Simulation summary

1. bare Al(111) surface, band of the symmetric Mo-C stretch of C bonded to Mo and O (one mode per cell) at the reacting site after the step Mo(CO)6 → Mo(CO)5* + CO*, cell covering 1.1 square nanometres: rev-vdW-DF2 (remark: not checked against measurements; the product may have lower forms) infrared intensity (per cell, field normal to the surface) 1.9 km/mol
2. TiCl4 adsorbed on Al-terminated Al3Ti(110) precovered with 17.1 Al per nm², 1.4 nm² cell: optB88-vdW//rev-vdW-DF2 (remark: the same calculation in rev-vdW-DF2 missed its lab check on clean surfaces; includes a transfer of charge that depends on the cell, and is probably overstated; it binds differently on the clean surface) change in adsorption energy from the clean surface (positive if weaker) 1.69 eV
3. polar Pca2₁ phase of Hf0.25Zr0.75O2 with 6.25 cat.% Al and compensating vacancies on 1.56% of O sites, at zero stress, single quasirandom Zr23Hf7Al2O63 supercell without domain walls, tensor axes: 1 long axis, 3 along P (P = 0 in fluorite): HSE06 hybrid DFT (remark: not checked against measurements) piezoelectric constant e31 -1.57 C/m², piezoelectric constant e32 -1.55 C/m², piezoelectric constant e15 -0.24 C/m², piezoelectric constant e24 0.92 C/m²
4. silicon (Fd-3m, No. 227), ordered substitutional alloy with Te occupying 1/16 of the Si sites, neutral Si15Te supercell, space group R3m, (111)[11-2] shear, all other stress components relaxed: RPBE (remark: the structure may change to another form before the highest stress; the cell distorts with no load, and only one orientation of that was followed; a metastable form, as the cell has a lower one with no load) true shear stress (at 11.4% shear strain) 2.49 GPa, true shear stress (at 14.9% shear strain) 3.10 GPa, true shear stress (at 18.4% shear strain) 3.64 GPa, true shear stress (at 21.9% shear strain) 4.18 GPa, true shear stress (at 25.4% shear strain) 4.81 GPa, true shear stress (at 28.9% shear strain) 5.41 GPa
5. α-cristobalite SiO2(101) with a single-silanol density of 4.9 nm⁻², reaction In-O-H* + SiCl4 → In-O-SiCl3* + HCl (next cycle's ligand exchange; following O-H* + InMe3 → O-InMe2* + CH4 and then O-InMe2* + H2O → O-InMe(OH)* + CH4 and then O-InMe(OH)* + H2O → O-In(OH)2* + CH4; the grafted In is bonded to one O and one OH of the surface), calculated in a cell of 1.63 square nanometers: r2SCAN+rVV10 (remark: other bonds change too; the starting surface has a lower form) length of the new Si-O bond in the product 1.59 Å, length of the new H-O bond in the product 0.97 Å
6. α-AlF3(11-20), ligand transfer F* + BCl3 → Cl* + BFCl2, which hands Cl to a top Al atom (originally bonded to 5 F), 1.39 nm² cell: r2SCAN+rVV10 Bader charge of the reacting Al atom at the transition state 2.62 e, Bader charge of the reacting F atom at the transition state -0.88 e, Bader charge of the reacting B atom at the transition state 2.23 e, Bader charge of the reacting Cl atom at the transition state -0.72 e
7. substitutional F on the O site in amorphous In-Ga-O (In:Ga = 1:1), O site originally coordinated by Ga (1.83 Å) and two In (2.09 and 2.10 Å): r2SCAN meta-GGA (remark: a learned potential made the glass; not checked against measurements; one site in one model; one of its charges may have a lower form; in a larger cell the conduction band may take its electrons; the ion has left its site, so it's more like an interstitial near a neutral vacancy; includes a lasting rearrangement of the glass) transition level below conduction band (+1/-1) -1.03 eV
8. H transport along the coincidence interface of Mo(110) with TiN(111), N-terminated, 14:13 heterointerface supercell, azimuthal angle 0.8°, misfit strain of 0.2% and -2.7% accommodated in TiN: RPBE (remark: the same calculation in r2SCAN missed its lab check; an idealized interface) segregation energy from its most stable site in bulk Mo (negative if bound) -0.70 eV